- CH3C(CH3)N on Al-terminated Ni2Al3(10-11): r²SCAN+rVV10//rev-vdW-DF2 (remark: the same calculation in rev-vdW-DF2 missed its lab check) formation energy referenced to gas-phase CH4, NH3 and H2 1.43 eV
- SiH3SiHSiH3 adsorbed on Si-terminated MnP-type RhSi(011) (axes b < a < c) precovered with 12.6 Si per nm², 1.58 nm² cell: optB88-vdW//rev-vdW-DF2 (remark: the same calculation in rev-vdW-DF2 missed its lab check on clean surfaces; the search may have missed a lower arrangement of the layer) formation energy relative to SiH4(g) and H2(g) -0.93 eV
- atomic H adsorbed on Ru/Si-terminated CsCl-type RuSi(110) precovered with 10.3 H per nm², 0.97 nm² surface supercell: r²SCAN+rVV10//rev-vdW-DF2 (remark: the same calculation in rev-vdW-DF2 missed its lab check on clean surfaces; an adsorbed state may be short-lived) formation energy relative to H2(g) -0.18 eV, ΔE_ads relative to the clean surface (positive = weaker adsorption) 0.10 eV
- Ni(CH3NC(CH3)NCH2)(Me-amd) adsorbed on Ni(111), Me-amd: N,N'-dimethylacetamidinate: RPBE//rev-vdW-DF2 (remark: the same calculation in rev-vdW-DF2 missed its lab check) formation energy ΔE_f with respect to solid nickel and gaseous CH4, NH3 and H2 12.71 eV
- near-interface Ti_Ga in an a-Al2O3/a-InGa3Zn2O8 stack, 0.4 Å into the amorphous InGa3Zn2O8 from interface 1, at a site bonded to 4 O, Fermi level at the VBM of amorphous InGa3Zn2O8, against hcp Ti and α-Ga: HISS (remark: one site in one model; a hybrid's energy for a metal is a doubtful reference; not checked against measurements) formation energy (q = +1) -6.98 eV, formation energy (q = 0) -3.16 eV
- COOH on Al-terminated NiAl(100): RPBE//rev-vdW-DF2 (remark: the same calculation in rev-vdW-DF2 missed its lab check) formation energy referenced to gas-phase H2O, CH4 and H2 1.08 eV
- COOH(ads) on Ru(0001) at a preadsorbed TMM coverage of 2.9 nm⁻², 1.02 nm² cell, tmm: trimethylenemethane: rev-vdW-DF2 (remark: this method missed its lab check on clean surfaces) formation energy referenced to gas-phase H2O, CH4 and H2 1.40 eV, ΔE_ads relative to the clean surface (positive = weaker adsorption) 0.39 eV
- adsorbed Co(CO)2 on Si-terminated CoSi2(111) carrying 2.7 pre-adsorbed Co per nm², 1.12 nm² surface supercell: r²SCAN+rVV10//rev-vdW-DF2 (remark: the same calculation in rev-vdW-DF2 missed its lab check on clean surfaces; may include the slab's own magnetism; the program warned about an electronic state) formation energy ΔE_f with respect to solid cobalt and gaseous CH4, H2O and H2 3.34 eV, ΔE_ads relative to the clean surface (positive = weaker adsorption) 0.69 eV
- V_Ga near the SiO2/GaN interface on the polar faces of GaN, GaN side of interface 1, 5.9 Å in, Ga-face GaN(0001) in contact with SiO2, bonded to 4 N, E_F at VBM of GaN, against α-Ga: HISS (remark: one site in one model; the defect moves or rebonds away from this site; a hybrid's energy for a metal is a doubtful reference; not checked against measurements) formation energy (q = +2) 6.35 eV
- O_i near the Al2O3/GaN(0001) interface, 2.2 Å into the GaN from interface 1, the Ga face, (0001), of GaN against Al2O3, bonded to 4 Ga at charge +2, bonded to 3 Ga at charge -2, Fermi level at the VBM of GaN, against O2 molecules: DFT-r2SCAN (remark: one site in one model; not checked against measurements) formation energy (q = 0) 1.23 eV, formation energy (q = -1) 3.81 eV
- Si vacancy near the interface of nitrided SiO2 on the polar faces of 4H-SiC, 3.8 Å into the 4H-SiC from interface 2, the C face, (000-1), of 4H-SiC against nitrided SiO2, at a site bonded to 4 C, Fermi level at the VBM of 4H-SiC, against Si: HISS (remark: one site in one model; the defect moves or rebonds away from this site; not checked against measurements) formation energy (q = 0) 7.98 eV
- COOH* on Rh(111) at an acac precoverage of 1.3 nm⁻², 1.57 nm² cell, acac: acetylacetonate: rev-vdW-DF2 (remark: this method missed its lab check on clean surfaces) formation energy referenced to gas-phase H2O, CH4 and H2 0.93 eV
- interstitial oxygen in amorphous In2O3, at a site where it sits at charge 0 as a peroxide ion, one O bonded to In at 2.17, 2.46 and 2.46 Å, the other O to In at 2.12 and 2.22 Å, E_F at the CBM, referenced to ½O2: HISS (remark: a learned potential made the glass; not checked against measurements, and a related check on crystals missed; one site in one model; may include the glass's own relaxation) defect formation energy, q = -2 -1.55 eV
- interstitial In near the a-Al2O3/a-InGaZn4O7 interface, 0.7 Å into the amorphous InGaZn4O7 from interface 2, bonded to 5 O at charge +3, bonded to 5 O at charge +1, Fermi level at the VBM of amorphous InGaZn4O7, against tetragonal In: DFT-HSE06 (remark: one site in one model; includes a wider rearrangement of the stack; the defect moves or rebonds away from this site; not converged with the cell's size; a hybrid's energy for a metal is a doubtful reference; not checked against measurements) formation energy (q = +3) -6.79 eV
- interstitial F in amorphous In-Zn oxide (In:Zn = 2:1), at a site where it rests at charge -1 as a fluoride ion, with F bonded to Zn at 1.95 Å, In at 2.30 Å, Zn at 2.47 Å, Fermi level at the conduction band minimum, against ½F2: DFT-HSE06 (remark: a learned potential made the glass; not checked against measurements; one site in one model; includes a lasting rearrangement of the glass) defect formation energy, q = -1 -3.04 eV
- V_N near the h-BN/1L-WSe2 interface, 5.1 Å into the h-BN from interface 1, at a site bonded to 3 B, Fermi level at the VBM of monolayer WSe2, against N2 molecules: HISS (remark: one site in one model; includes a wider rearrangement of the stack; not checked against measurements) formation energy (q = +1) 6.66 eV